Simulation summary

B3LYP predicts that LiTaO3 (lithium metatantalate) in R-3c has a net magnetic moment μ of 0.00 μB/atom.
a fit to the RPA's screening (on r²SCAN's bands) gives the strontium arsenide Sr3As4 in Fdd2 a screening parameter of 1.18 Å⁻¹.